DFT results

1. the reaction Ru(acac)2(CO)2* → Ru(acac)(CO)2* + acac* on Ru(10-15) precovered with 5.9 O per nm², 1.69 nm² cell, acac: acetylacetonate: rev-vdW-DF2 (remark: this method missed its lab check on clean surfaces' barriers; the layer rearranges into a higher form than its reference, and a lower one may exist; the search may have missed a lower arrangement of the layer; the clean surface was searched harder than the layer; DFT didn't follow the whole path; the clean surface's value is doubtful; it binds differently on the clean surface) ΔETS relative to the clean surface (gas-phase reference for both) 2.52 eV